Calculated properties

Within rev-vdW-DF2, MoO(NH)(OH)Cl2 adsorbed on Mo/N-terminated β-Mo2N(001) is found to have an adsorbate N–H bond length of 1.02 Å, a max. Mo-O bond length (adsorbate) of 2.10 Å and an adsorbate O–H bond length of 0.97 Å.